Compound; Symmetry; Method; Interband ε2 (3 eV); Interband ε2 (5 eV)
YPdBC; P4/nmm; r²SCAN; 12; 5.6
Rh₆Zn₅Al; Cmmm; r²SCAN; 12; 4.1